A neutral missing Zr atom in Y$_3$ZrO (space group Pm-3m) (40-atom supercell) was studied in DFT-r2SCAN, where its mean outward shift of the defect site's first shell of neighbours equals 0.048 Å and its largest shift of a host atom equals 0.070 Å.
Te substituting for Hf in tetragonal SrHfO3 (space group I4/mcm) (25% Te) was studied in DFT-PBEsol (remark: doubtful: the cell's symmetry or starting geometry may have kept it from a lower structure), where its calculated widest gap near the Fermi level equals 2.334 eV and its calculated gap between filled and empty levels equals 2.334 eV. Measurements on undoped SrHfO3 (cubic perovskite, Pm-3m) find a band gap of 6.1 eV.
A neutral missing As atom (site 2 of 2) in Ga$_2$Al$_2$As$_3$Sb (space group Cmm2) (32-atom supercell, referenced to the pure elements) was studied in DFT-r2SCAN, where its defect formation energy equals 3.7 eV.
Y$_3$Au$_2$Ge$_4$ (001) (space group C2/m) (16.0 Å thick film) was studied in DFT-PBEsol, where its density of states within about 0.2 eV of the Fermi level equals 0.378 states/eV per atom.